Computed values

trigonal V₂CrS₆ (P-31m, trigonal) was studied in HSE06 (remark: doubtful: it includes the strain energy of another functional's geometry), where its enthalpy of mixing ΔH_mix from the P-3m1 end members VS₂ and CrS₂ equals 8.770 meV atom⁻¹.